Calculated properties

With r2SCAN, we obtain for orthorhombic Y6Mg5Ag (space group Cmmm, no. 65) an interband ε2 (3 eV) of 9.4 and an interband ε2 (5 eV) of 6.3. With r2SCAN, we obtain for monoclinic ScPdP (space group P21/m, no. 11) an interband ε2 (3 eV) of 16 and an interband ε2 (5 eV) of 8.4. With r2SCAN, we obtain for tetragonal CaZn11 (space group I41/amd, no. 141) an interband ε2 (3 eV) of 15 and an interband ε2 (5 eV) of 3.5. With r2SCAN, we obtain for V3Zn3N (space group Fd-3m) an interband ε2 (3 eV) of 20 and an interband ε2 (5 eV) of 8.5. Calculations on orthorhombic La4Ni3Ge (space group Pmm2, no. 25) with r2SCAN yield an interband ε2 (0.5 eV) of 62, an interband ε2 (0.75 eV) of 44, an interband ε2 (1 eV) of 31, an interband ε2 (1.25 eV) of 27, an interband ε2 (1.5 eV) of 24 and an interband ε2 (2 eV) of 22. With r2SCAN, we obtain for tetragonal Ti2RhCu (space group P4/mmm, no. 123) an interband ε2 (0.5 eV) of 52, an interband ε2 (0.75 eV) of 49, an interband ε2 (1 eV) of 61, an interband ε2 (1.25 eV) of 45, an interband ε2 (1.5 eV) of 27 and an interband ε2 (2 eV) of 14. Calculations on tetragonal Nb3Ru4Zn (space group P4/mmm, no. 123) with r2SCAN yield an interband ε2 (3 eV) of 31 and an interband ε2 (5 eV) of 14. With r2SCAN, we obtain for monoclinic La8Zn2In (space group C2/m, no. 12) an interband ε2 (3 eV) of 8.8 and an interband ε2 (5 eV) of 4.9. With r2SCAN, we obtain for cubic disilver selenide (Ag2Se) (space group Fm-3m, no. 225) an interband ε2 (3 eV) of 4.2 and an interband ε2 (5 eV) of 7.3. With r2SCAN, we obtain for Ni2PdGe2 (space group Pm) an interband ε2 (3 eV) of 12 and an interband ε2 (5 eV) of 10. Calculations on hexagonal Mg14NiZn (space group P-6m2, no. 187) with r2SCAN yield an interband ε2 (0.5 eV) of 70, an interband ε2 (0.75 eV) of 62, an interband ε2 (1 eV) of 93, an interband ε2 (1.25 eV) of 58, an interband ε2 (1.5 eV) of 45 and an interband ε2 (2 eV) of 18. With r2SCAN, we obtain for orthorhombic Pt6Zn5Ge (space group Immm, no. 71) an interband ε2 (0.5 eV) of 70, an interband ε2 (0.75 eV) of 31, an interband ε2 (1 eV) of 17, an interband ε2 (1.25 eV) of 12, an interband ε2 (1.5 eV) of 11 and an interband ε2 (2 eV) of 9.8. Calculations on Sc5Zr3N8 (space group R-3m) with r2SCAN yield an interband ε2 (0.5 eV) of 7.4, an interband ε2 (0.75 eV) of 1.4, an interband ε2 (1 eV) of 0.53, an interband ε2 (1.25 eV) of 0.32, an interband ε2 (1.5 eV) of 0.34 and an interband ε2 (2 eV) of 0.23. With r2SCAN, we obtain for FeNi3Al4 (space group P4/mmm) an interband ε2 (0.5 eV) of 88, an interband ε2 (0.75 eV) of 41, an interband ε2 (1 eV) of 28, an interband ε2 (1.25 eV) of 18, an interband ε2 (1.5 eV) of 14 and an interband ε2 (2 eV) of 11. With r2SCAN+U+rVV10, we obtain for tetragonal Tl2MnBr4Cl (space group P4/mmm, no. 123) an interband ε2 (3 eV) of 0.66 and an interband ε2 (5 eV) of 6.2. Calculations on AgAu4In (space group Cmmm) with r2SCAN yield an interband ε2 (3 eV) of 5.6 and an interband ε2 (5 eV) of 4.7.